DFT results

crystal, space group, system, method, remark, result
AlN, -, "two-dimensional (2D) nanosheet, uniaxially strained by -0.8% along a shortest lattice vector", DFT (PBE), -, "energy relative to the unstrained cell 0.968 meV/atom; uniaxial stress, positive in tension -0.917 N/m"
layered alpha-LiAlO2, -, +1.2% (0001) biaxial strain, rSCAN, -, "energy relative to the unstrained cell 3.290 meV/atom; mean in-plane stress, positive in tension 6.064 GPa"
CuPt-ordered In0.5Ga0.5Sb, -, +2.4% (0001) biaxial strain, DFT (PBE), -, "energy relative to the unstrained cell 9.371 meV/atom; mean in-plane stress, positive in tension 1.855 GPa"
monoclinic ZnSiO3, C2/m, "+3% uniaxial deformation along [010], cell otherwise fixed", PET-MAD-S 1.6+D3(BJ) (machine-learned potential), -, "energy relative to the unstrained cell 9.013 meV/atom; uniaxial stress, positive in tension 9.958 GPa"
tetragonal SrIn2Ag, P4/mmm, [100] axis strained uniaxially by -1.5%, DFT (PBE), doubtful, energy relative to the unstrained cell 0.879 meV/atom
tetragonal BaMnSb2, I4/mmm, [110] axis strained uniaxially by -0.75%, SevenNet-0 (machine-learned potential), -, "energy relative to the unstrained cell 0.261 meV/atom; uniaxial stress, positive in tension -0.361 GPa"
tetragonal ordered AlP0.6As0.4, I-4m2, -0.75% (110) biaxial strain, rSCAN, -, "energy relative to the unstrained cell 1.022 meV/atom; mean in-plane stress, positive in tension -1.012 GPa"
4H-Ge, P63/mmc, +2.25% [1-100]/[0001] shear strain, Tersoff (force field), -, energy relative to the unstrained cell 1.913 meV/atom; shear stress 1.202 GPa